DFT results

formula	symmetry	functional	highest infrared-active longitudinal optical mode frequency [cm⁻¹]
rhombohedral AgBiIn4S8	R3m	DFT (r2SCAN)	342
triclinic Ba3Bi2O6	P-1	DFT (r2SCAN)	639
PdF2	Pa-3	r2SCAN and HSE06	460
orthorhombic GaVO3	Cmcm	r2SCAN+U and HSE06	774
rhombohedral BaNi2(PO4)2	R-3	PBEsol+U	1136
tavorite LiNi(SO4)F	-	r2SCAN+U and HSE06	1245
orthorhombic Ba2Mn2O5	Pbam	r2SCAN+U and HSE06	678
monoclinic Ba3TiMo2O9	C2	r2SCAN+U and PBEsol+U	735
monoclinic In2Te5	C2/m	r2SCAN and r2SCAN+rVV10	200
TiV2O6	Cm	r2SCAN+U and HSE06	934
orthorhombic BaCaZnSb2	Cmc2_1	r2SCAN and r2SCAN+rVV10	233
orthorhombic AgIn2SbTe2	Cmc2_1	r2SCAN and r2SCAN+rVV10	195
triclinic AgNb2F12	P-1	r2SCAN+rVV10 and HSE06	757
monoclinic Ca2LaSbO6	Pc	DFT (r2SCAN)	698
hexagonal CaZnOS	P6_3mc	DFT (r2SCAN)	619
tetragonal MgInGaSe4	I-4	r2SCAN and r2SCAN+rVV10	311
Cu2MgMn3O8	P4332	PBEsol+U	628
cubic Cs2GeCl6	Fm-3m	r2SCAN and r2SCAN+rVV10	323
2H-MoSe2	P63/mmc	r2SCAN and r2SCAN+rVV10	355
Sr6Nb2O11	P1	DFT (r2SCAN)	784
tetragonal Li2CaHfF8	I-4	DFT (r2SCAN)	602
orthorhombic Na2Cd(PO4)F	Pnma	DFT (r2SCAN)	1126
antifluorite Mg2Pb	-	DFT (r2SCAN)	205
LiCaP3O9	P-1	DFT (r2SCAN)	1331
Li2CdGeS4	Pmn21	DFT (r2SCAN)	438
WTeSe	P-6m2	r2SCAN and r2SCAN+rVV10	297
orthorhombic Be2PN3	Cmc2_1	DFT (r2SCAN)	1199
trigonal Mg4V2O9	P-3c1	DFT (r2SCAN)	823
tetragonal ordered CdTe0.25Se0.25S0.5	I-42m	r2SCAN and r2SCAN+rVV10	278
Ag2Al2Se3S	C2	DFT (r2SCAN)	457
cubic Ag3NbSe4	P-43m	r2SCAN and r2SCAN+rVV10	286
orthorhombic C4H4AgF4N2NbO	Cmce	r2SCAN and r2SCAN+rVV10	3235